Simulation summary

Within r²SCAN+D3(BJ)-ATM, neutral hydrogen in an interstitial position in trigonal Hf₈Ga₂C₃N₃ [P3̄m1] (48-atom cell) is found to have a D(E) averaged from about 0.4 eV below to about 0.4 eV above EF of 0.220 states/eV per atom.
Within HSE, a (110)-cut slab of MnPt₂Al (about 12 Å thick, with Ga for the outermost Al) is found to have a magnetization M of 1.14 μB/atom.
Within LDA, triclinic BaSrSb₂H₂ [P1] (remark: doubtful: it includes the strain energy of another functional's geometry) is found to have a mixing enthalpy with respect to P1 BaSbH and P1 SrSbH of 0.420 meV/atom.
a (112̄0)-oriented rhombohedral NaLuSe₂ surface [R3̄m] (10.0 Å film) was studied in r²SCAN+SOC, where its ionization energy equals 4.91 eV.
H3CdSBr3 [P1] was studied in GW (G0W0@r²SCAN), where its calculated energy band gap equals 4.58 eV.
Within GAM, hexagonal Na₃LiB₄C₄ [P6̄m2] is found to have an elastic stiffness c44 of 41.15 GPa, a maximum zone-centre vibrational frequency of the computational cell of 1107 1/cm and a Hill-averaged Poisson ratio of 0.186.
a (010)-oriented orthorhombic In₃Al₂P₄As surface [Imm2] (4.1 Å film) was studied in r²SCAN (remark: doubtful: it includes the strain energy of another functional's geometry), where its surface energy equals 0.65 J m-2.
Co5NiIn2 [I4/mmm] was studied in GGA-PBEsol, where its magnetization M equals 0.87 μB/atom.
Within GW (G0W0@HSE06), rhombohedral Mg₃ZnC₄N₈ [R3̄m] is found to have a calculated energy band gap of 5.22 eV.
A neutral O vacancy in Ba3SbO6 [R-3] (30-atom cell) was studied in LDA, where its D(E) averaged from about 0.4 eV below to about 0.4 eV above EF equals 0.581 states/eV per atom.
Si substituting for C in Ni3C [R-3c] (1 in 8) was studied in HSE, where its D(E) averaged from about 0.4 eV below to about 0.4 eV above EF equals 0.334 states/eV per atom.
An isolated sheet of rhombohedral CoO₈Cl₂ [R3̄] (2 layers) was studied in HISS, where its calculated energy band gap equals 6.48 eV.
Within HISS, trigonal ZrTaCSn [P3̄m1] is found to have a D(E) averaged from about 0.4 eV below to about 0.4 eV above EF of 0.296 states/eV per atom.
Within PET-MAD-S 1.6+D3(BJ) (machine-learned potential), triclinic Cu₃AgCd₂Ge₂Se₄Te₄ [P1] is found to have a mean atomic volume of 26.1 Å³/atom.
Within r²SCAN+rVV10, an iron atom occupying a molybdenum lattice site (site 3 of 3) in monoclinic TaMo₃Se₈ [Pm] (1 in 6) is found to have an a of 6.773 Å, a cell parameter along the b axis of 3.331 Å, a lattice constant c of 11.57 Å, a mean dopant–neighbour distance over the 6 closest atoms of 2.428 Å and a per-atom volume change ΔV/V0 of -0.492 %.
Within GGA-PBEsol, rhombohedral Rb₂KCu₃AsP [R3m] is found to have a mh* (harmonic average over directions) of 1.069 m_0, a Voigt–Reuss–Hill shear modulus of 8.59 GPa, an E_VRH of 23.17 GPa, a maximum zone-centre vibrational frequency of the computational cell of 361.0 1/cm, a mixing enthalpy with respect to R3̄m Rb₂KCu₃As₂ and R3̄m Rb₂KCu₃P₂ of 0.007 meV/atom and a Hill-averaged Poisson ratio of 0.348.
a (110)-oriented tetragonal Ca₄Au₅In surface [P4/mmm] (10.1 Å film) was studied in HISS, where its electron work function equals 3.10 eV.
Within r²SCAN, a manganese atom occupying a chromium lattice site in tetragonal Rb₃CrO₈ [I4̄2m] (1 in 4) is found to have a cell spin magnetic moment of 5 μ_B and a largest local magnetic moment (spin contribution) of 2.486 μ_B.
Within SCAN+rVV10, a (010)-oriented monoclinic InGa₄P₄As surface [Cm] (7.9 Å film) is found to have an ionization energy of 5.50 eV.
Within r²SCAN, ZrV3N4 [Pm-3m] is found to have a reflectivity at 589 nm of 60.95 %, a real part of the complex refractive index at 589 nm of 0.943, an extinction coefficient at 589 nm of 2.426, a real part of the complex refractive index at 193 nm of 1.987 and an extinction coefficient at 193 nm of 1.991.
Eu2CuAu3Ge4 [C222] was studied in GGA-PBEsol, where its crystal density equals 10.73 g cm⁻³, its average nearest-neighbor distance equals 2.647 Å, its a equals 6.109 Å, its cell parameter along the b axis equals 10.37 Å, its lattice constant c equals 6.099 Å and its avg. distance from Cu to its 4 NNs equals 2.479 Å.
Within HISS, NbV3Rh4In2 [Amm2] is found to have a calculated energy band gap of 0.00 eV.
a (101̄1)-oriented hexagonal close-packed Ni surface (5.6 Å film) was studied in GGA-PBEsol, where its electron work function equals 5.08 eV. As measured, Ni (phase not stated) has a work function of 5.15 eV (clean surface in vacuum).
Within r²SCAN+SOC, a neutral silver-on-platinum antisite defect (6-fold site) in rhombohedral Pt₇Ag₆ [R3̄m] (52-atom cell, Ag-rich) (remark: doubtful: it includes the strain energy of another functional's geometry) is found to have a formation energy of 0.45 eV.
Within HSE, a neutral missing tellurium atom (next to 4 Zn) in monoclinic MgZn₃SeTe₃ [Cm] (32-atom cell, from the pure elements) (remark: doubtful: it includes the strain energy of another functional's geometry) is found to have a formation energy of 3.43 eV.
Sc4Ru3Fe [I4/mmm] was studied in r²SCAN, where its a equals 4.594 Å, its lattice constant c equals 12.53 Å, its crystal density equals 6.768 g cm⁻³, its average nearest-neighbor distance equals 2.749 Å and its minimum distance between any two atoms equals 2.735 Å.
cubic LiAl₃Cu₁₂ [Im3̄m] was studied in vdW-DF3-opt1 (remark: doubtful: it includes the strain energy of another functional's geometry), where its ΔEf equals -0.16 eV atom⁻¹.
A neutral Mg vacancy (site 5 of 5) in Mg15Si [P-6m2] (48-atom cell) was studied in GGA-PBEsol, where its D(E) averaged from about 0.4 eV below to about 0.4 eV above EF equals 0.405 states/eV per atom.
orthorhombic Hf₄Zr₁₁MoC₈N₈ [Fmm2] was studied in r²SCAN, where its a equals 9.183 Å, its cell parameter along the b axis equals 13.08 Å and its lattice constant c equals 13.10 Å.
Al substituting for Pt in PtNi3 [Cmmm] (1 in 8) was studied in GGA-PBEsol, where its D(E) averaged from about 0.4 eV below to about 0.4 eV above EF equals 1.451 states/eV per atom, its spin polarization P close to the Fermi level equals -50.17 %, its cell spin magnetic moment equals 16.62 μ_B and its largest local magnetic moment (spin contribution) equals 0.732 μ_B.
Within rVV10, monoclinic TiMn₂S₆ [C2/m] is found to have a wavenumber of the lowest-lying optical phonon at the Brillouin zone centre (negative if imaginary) of -83.35 1/cm.
Within GGA-PBEsol, a neutral missing mercury atom in orthorhombic Cd₂HgZnSe₄ [Amm2] (32-atom cell, from the pure elements) is found to have a formation energy of 2.14 eV.